{"formula": "orthorhombic ZrCr2", "sg": "Cmcm", "xc": "r²SCAN", "unscreened plasma energy of free electrons [eV]": 2.24, "least unscreened plasma energy over polarisations [eV]": 2.16, "sunlight absorbed by an opaque piece [%]": 41, "daylight through a 10 nm film [%]": 18, "mean interband ε2 from 800 to 2500 nm": 49}
{"formula": "hexagonal Hf3PtAl3Si2", "sg": "P-62m", "xc": "r²SCAN", "unscreened plasma energy of free electrons [eV]": 3.27, "least unscreened plasma energy over polarisations [eV]": 2.61, "lowest plasmon [eV]": 18.27, "sunlight absorbed by an opaque piece [%]": 44, "daylight through a 10 nm film [%]": 19, "width of hyperbolic range [eV]": 0.00}
{"formula": "ScRu3Sn2", "sg": "P-3m1", "xc": "r²SCAN", "unscreened plasma energy of free electrons [eV]": 3.23, "least unscreened plasma energy over polarisations [eV]": 2.09, "lowest plasmon [eV]": 19.35, "sunlight absorbed by an opaque piece [%]": 52, "daylight through a 10 nm film [%]": 26, "width of hyperbolic range [eV]": 0.00}
{"formula": "cubic La2CuZn", "sg": "Fm-3m", "xc": "r²SCAN", "unscreened plasma energy of free electrons [eV]": 4.74, "lowest plasmon [eV]": 11.62, "plasmonic quality −ε1/ε2 at 633 nm": 0.11, "sunlight absorbed by an opaque piece [%]": 39, "daylight through a 10 nm film [%]": 25, "mean interband ε2 from 800 to 2500 nm": 26}
{"formula": "trigonal La2RhZn6", "sg": "P-3m1", "xc": "r²SCAN", "unscreened plasma energy of free electrons [eV]": 3.72, "lowest plasmon [eV]": 12.50, "plasmonic quality −ε1/ε2 at 633 nm": 0.27, "sunlight absorbed by an opaque piece [%]": 37, "daylight through a 10 nm film [%]": 22, "width of hyperbolic range [eV]": 0.00}
{"formula": "hexagonal NaEuPt2P2", "sg": "P63/mmc", "xc": "r²SCAN", "unscreened plasma energy of free electrons [eV]": 4.65, "least unscreened plasma energy over polarisations [eV]": 2.01, "lowest plasmon [eV]": 15.66, "plasmonic quality −ε1/ε2 at 633 nm": 0.56, "sunlight absorbed by an opaque piece [%]": 45, "daylight through a 10 nm film [%]": 43}
{"formula": "orthorhombic CuCoIrS4", "sg": "Imma", "xc": "r²SCAN", "unscreened plasma energy of free electrons [eV]": 1.80, "least unscreened plasma energy over polarisations [eV]": 1.44, "lowest plasmon [eV]": 22.10, "sunlight absorbed by an opaque piece [%]": 62, "daylight through a 10 nm film [%]": 35, "width of hyperbolic range [eV]": 0.00}
{"formula": "trigonal Pt3Zn2Al", "sg": "P-3m1", "xc": "r²SCAN", "unscreened plasma energy of free electrons [eV]": 7.50, "least unscreened plasma energy over polarisations [eV]": 7.31, "lowest plasmon [eV]": 19.46, "plasmonic quality −ε1/ε2 at 633 nm": 0.91, "sunlight absorbed by an opaque piece [%]": 29, "daylight through a 10 nm film [%]": 45}
{"formula": "orthorhombic SrCaAgSi3", "sg": "Fmmm", "xc": "r²SCAN", "unscreened plasma energy of free electrons [eV]": 1.81, "least unscreened plasma energy over polarisations [eV]": 1.43, "lowest plasmon [eV]": 12.98, "sunlight absorbed by an opaque piece [%]": 59, "daylight through a 10 nm film [%]": 30, "width of hyperbolic range [eV]": 0.00}
{"formula": "tetragonal TaNb2Sn", "sg": "P42/mmc", "xc": "r²SCAN", "unscreened plasma energy of free electrons [eV]": 3.52, "sunlight absorbed by an opaque piece [%]": 41, "daylight through a 10 nm film [%]": 19, "mean interband ε2 from 800 to 2500 nm": 42}
{"formula": "monoclinic Sr3Ca2Pt2", "sg": "C2/m", "xc": "r²SCAN", "unscreened plasma energy of free electrons [eV]": 2.17, "least unscreened plasma energy over polarisations [eV]": 1.78, "lowest plasmon [eV]": 8.34, "plasmonic quality −ε1/ε2 at 633 nm": 0.77, "sunlight absorbed by an opaque piece [%]": 41, "daylight through a 10 nm film [%]": 50}
{"formula": "orthorhombic Ni2PtCu", "sg": "Cmmm", "xc": "r²SCAN", "unscreened plasma energy of free electrons [eV]": 5.98, "least unscreened plasma energy over polarisations [eV]": 5.52, "plasmonic quality −ε1/ε2 at 633 nm": 0.66, "sunlight absorbed by an opaque piece [%]": 28, "daylight through a 10 nm film [%]": 24, "width of hyperbolic range [eV]": 0.00}
{"formula": "rhombohedral LaNi4ZnGa2", "sg": "R-3m", "xc": "r²SCAN", "unscreened plasma energy of free electrons [eV]": 4.60, "least unscreened plasma energy over polarisations [eV]": 3.81, "lowest plasmon [eV]": 13.34, "plasmonic quality −ε1/ε2 at 633 nm": 0.52, "sunlight absorbed by an opaque piece [%]": 35, "daylight through a 10 nm film [%]": 31}
{"formula": "hexagonal LaNi3Pd2", "sg": "P6/mmm", "xc": "r²SCAN", "unscreened plasma energy of free electrons [eV]": 4.08, "least unscreened plasma energy over polarisations [eV]": 3.89, "lowest plasmon [eV]": 8.58, "plasmonic quality −ε1/ε2 at 633 nm": 0.12, "sunlight absorbed by an opaque piece [%]": 39, "daylight through a 10 nm film [%]": 22}
{"formula": "tetragonal HfAu8", "sg": "I4/mmm", "xc": "r²SCAN", "unscreened plasma energy of free electrons [eV]": 4.78, "least unscreened plasma energy over polarisations [eV]": 4.64, "plasmonic quality −ε1/ε2 at 633 nm": 0.67, "sunlight absorbed by an opaque piece [%]": 36, "daylight through a 10 nm film [%]": 40, "width of hyperbolic range [eV]": 0.00}
{"formula": "Mo2NiP3", "sg": "C2/m", "xc": "r²SCAN", "unscreened plasma energy of free electrons [eV]": 2.53, "least unscreened plasma energy over polarisations [eV]": 2.26, "lowest plasmon [eV]": 22.14, "sunlight absorbed by an opaque piece [%]": 46, "daylight through a 10 nm film [%]": 20, "width of hyperbolic range [eV]": 0.00}
{"formula": "orthorhombic Zr3Ir2CuZn2Al", "sg": "Amm2", "xc": "r²SCAN", "unscreened plasma energy of free electrons [eV]": 3.50, "least unscreened plasma energy over polarisations [eV]": 2.14, "lowest plasmon [eV]": 15.42, "sunlight absorbed by an opaque piece [%]": 40, "daylight through a 10 nm film [%]": 19, "width of hyperbolic range [eV]": 0.00}
{"formula": "monoclinic Li8AuCd3", "sg": "Cm", "xc": "r²SCAN", "unscreened plasma energy of free electrons [eV]": 5.76, "least unscreened plasma energy over polarisations [eV]": 5.33, "lowest plasmon [eV]": 8.37, "plasmonic quality −ε1/ε2 at 633 nm": 3.1, "sunlight absorbed by an opaque piece [%]": 20, "daylight through a 10 nm film [%]": 52}
{"formula": "cubic CaLaIn4", "sg": "F-43m", "xc": "r²SCAN", "unscreened plasma energy of free electrons [eV]": 3.90, "lowest plasmon [eV]": 11.43, "plasmonic quality −ε1/ε2 at 633 nm": 0.38, "sunlight absorbed by an opaque piece [%]": 36, "daylight through a 10 nm film [%]": 23, "mean interband ε2 from 800 to 2500 nm": 47}
{"formula": "monoclinic NbPdSi", "sg": "P21/m", "xc": "r²SCAN", "unscreened plasma energy of free electrons [eV]": 2.04, "least unscreened plasma energy over polarisations [eV]": 1.81, "lowest plasmon [eV]": 19.55, "sunlight absorbed by an opaque piece [%]": 46, "daylight through a 10 nm film [%]": 20, "width of hyperbolic range [eV]": 0.00}
{"formula": "tetragonal Rh5Ir2Zn", "sg": "I4/mmm", "xc": "r²SCAN", "unscreened plasma energy of free electrons [eV]": 5.31, "least unscreened plasma energy over polarisations [eV]": 4.64, "plasmonic quality −ε1/ε2 at 633 nm": 0.83, "sunlight absorbed by an opaque piece [%]": 21, "daylight through a 10 nm film [%]": 12, "width of hyperbolic range [eV]": 0.00}
{"formula": "tetragonal HfTiMn2", "sg": "P4/mmm", "xc": "r²SCAN", "unscreened plasma energy of free electrons [eV]": 5.69, "least unscreened plasma energy over polarisations [eV]": 5.52, "lowest plasmon [eV]": 17.20, "sunlight absorbed by an opaque piece [%]": 43, "daylight through a 10 nm film [%]": 38, "width of hyperbolic range [eV]": 0.00}
{"formula": "Ti6TaNb2", "sg": "Ibam", "xc": "r²SCAN", "unscreened plasma energy of free electrons [eV]": 2.17, "least unscreened plasma energy over polarisations [eV]": 2.11, "lowest plasmon [eV]": 10.39, "sunlight absorbed by an opaque piece [%]": 39, "daylight through a 10 nm film [%]": 14, "width of hyperbolic range [eV]": 0.00}
{"formula": "SrAuIn3", "sg": "I4mm", "xc": "r²SCAN", "unscreened plasma energy of free electrons [eV]": 5.69, "least unscreened plasma energy over polarisations [eV]": 5.50, "lowest plasmon [eV]": 11.00, "plasmonic quality −ε1/ε2 at 633 nm": 0.33, "sunlight absorbed by an opaque piece [%]": 37, "daylight through a 10 nm film [%]": 24}